DFT results

Crystal, Symmetry, Theory, Result
CaFeO3, P-1, r²SCAN+U, mass density 4.00 g/cm3; signed distance to the hull of all other phases (positive above) 95 meV per atom
copper metavanadate, "P-1, no. 2", DFT-r2SCAN, mass density 3.93 g/cm3; signed distance to the hull of all other phases (positive above) -14 meV per atom; cohesive energy per atom 5.49 eV atom⁻¹
Cs2ThBi2, "Ibam, no. 72", r²SCAN+rVV10, theoretical band gap 0.97 eV
Li3Cu5Hf2S8, "P-42m, no. 111", DFT-PBE, formation energy from the elements -0.92 eV atom⁻¹